Simulation summary

- H solute atom at the Σ9 (221) symmetric tilt grain boundary about the [1-10] axis in body-centred cubic W, energetically preferred site, 0.90 nm² of boundary area per solute atom: r2SCAN meta-GGA shortest H–W interatomic distance involving the solute 1.97 Å, Q_Bader(H solute) -0.48 e, hydrogen solute atomic volume from Voronoi analysis 11.0 Å3